When Bi2CrS4Cl in C2/m, #12 is calculated with HSE06, the calculated band gap is 2.03 eV. We ran r2SCAN on BiF5 in I4/m, #87 and found that its hole mass in the heaviest direction is 23.68 mₑ, its holes' distance to the next band at their edge is 0.26 eV, its electrons' least distance to the next band, among the states near their edge is 5.00 eV, its holes' least distance to the next band, among the states near their edge is 0.10 eV, its mean mass of the heavier carrier is 16.29 mₑ and its ratio of the heavier carrier's mean mass to the lighter one's is 15.26. When BaPd2Ge in P6_3/mmc, #194 is calculated with r2SCAN, the calculated band gap is 0.00 eV. When LiGeAsTe3 in P3m1, #156 is calculated with r2SCAN, the electronic permittivity is 28.65.